DFT results

KAu2Zn3 [P6/mmm] by r²SCAN -> DOS at EF 0.23 per eV per atom
PoTe [Fm-3m] by r²SCAN+rVV10 -> DOS at EF 0.551 per eV per atom